r2SCAN predicts that tetragonal HfZrSi$_{2}$O$_{8}$ [#119] (remark: doubtful: it includes the strain energy of another functional's geometry) has a ZrSiO$_{4}$–HfSiO$_{4}$ mixing energy (I41/amd endmembers as reference) of 0.605 meV/atom.